We ran DD-PBE0 on HSE06 geometries on Te on P's site next to interstitial H in zinc-blende GaP (F-43m) (charge +1, spin 1/2, about Cs symmetry, nucleus: Te with 4 Ga at 2.62 to 2.66 Å and 1 H at 2.64 Å, part of the defect, 5.98 Å from the atom with the most spin) (remark: this charge is never the stable one; the isotropic part lacks core polarization) and found that its isotropic hyperfine constant a$_{iso}$ of tellurium-125 is 6.88 MHz and its anisotropic ¹²⁵Te hyperfine constant b (A∥ = a + 2b) is -6.25 MHz.

When In on Si's site next to Te on Si's site in diamond cubic Si (Fd-3m) (charge 0, spin 1/2, about C3v symmetry, nucleus: Te with 3 Si at 2.60 to 2.61 Å and 1 In at 2.85 Å, part of the defect, 2.6 Å from the atom with the most spin) is calculated with PBEsol on HSE06 geometries (remark: the cell is far too small for this state; the isotropic part lacks core polarization; in a test radical the isotropic part was over 25% off the all-electron value), the isotropic hyperfine constant a$_{iso}$ of tellurium-125 is -1807 MHz and the anisotropic ¹²⁵Te hyperfine constant b (A∥ = a + 2b) is -16.1 MHz.